DFT results

crystal; symmetry; theory; remark; result
Cd3Mg3S4Se2; P3m1, trigonal; r²SCAN; -; V/N 25 A^3/atom
TiTaAl2; Cmmm, orthorhombic; PET-OMAD-S (machine-learned potential); without LO-TO splitting; top zone-centre optical mode 332 1/cm